{"formula": "Ru4RhCoAl6", "sg": "P4mm", "case": "+1.5% biaxial strain in the (001) plane", "xc": "GGA-PBE", "electronic density of states near the Fermi level (within about 0.4 eV) [states/eV per atom]": 0.558, "strain energy Es [meV per atom]": 6.727, "mean in-plane normal stress in the tension-positive convention [GPa]": 5.093}
{"formula": "HfTiN2 (hafnium titanium nitride)", "sg": "P3m1", "xc": "MACE-MPA-0 (machine-learned potential)", "VRH shear modulus G [GPa]": 144.1, "Young's modulus E in the Hill approximation [GPa]": 365.6, "C11 [GPa]": 455.3, "C12 [GPa]": 164.0, "C13 [GPa]": 176.4, "C33 [GPa]": 427.4}
{"formula": "PtSTe", "sg": "P-6m2", "case": "constrained to the TaSTe lattice", "xc": "r2SCAN+rVV10", "electronic density of states near the Fermi level (within about 0.2 eV) [states/eV per atom]": 0.572}
{"formula": "GeSiO4", "sg": "P21/c", "case": "+0.75% [001] uniaxial strain", "xc": "r²SCAN", "harmonic average of the effective mass of holes over crystal directions [m_e]": 1.292, "strain energy Es [meV per atom]": 0.475, "uniaxial stress (tension positive) [GPa]": 2.664}